First-principles data

At the r2SCAN+rVV10 level, Cs$_2$LaTa$_6$O$_3$Br$_{15}$ (space group #163) shows a magnitude of C$_Q$(La) of 51.8 MHz, a position of the highest-frequency peak in the lanthanum NQR spectrum of 11.1 MHz, a Ta-site V$_{zz}$ of 30.4 ×10²¹ V/m², a η of the EFG at Ta of 0.47, a magnitude of C$_Q$(Ta) of 2330 MHz and a position of the highest-frequency peak in the tantalum NQR spectrum of 488 MHz.

At the r2SCAN+rVV10 level, C$_{14}$H$_{18}$Br$_4$GeN$_2$ (space group #64) shows a magnitude of C$_Q$(Ge) of 5.45 MHz, a position of the highest-frequency peak in the germanium NQR spectrum of 0.879 MHz, a Br-site V$_{zz}$ of 45.8 ×10²¹ V/m², a η of the EFG at Br of 0.07, a magnitude of C$_Q$(Br) of 342 MHz and a position of the highest-frequency peak in the bromine NQR spectrum of 171 MHz.

According to r2SCAN meta-GGA, Ca2InGa3Al4 (space group P-4m2) has a magnitude of C$_Q$(In) of 179 MHz and a position of the highest-frequency peak in the indium NQR spectrum of 29.9 MHz.

According to r2SCAN meta-GGA, CaPd$_2$Ge$_2$ (space group #139) has a magnitude of C$_Q$(Ge) of 19.0 MHz and a position of the highest-frequency peak in the germanium NQR spectrum of 3.17 MHz.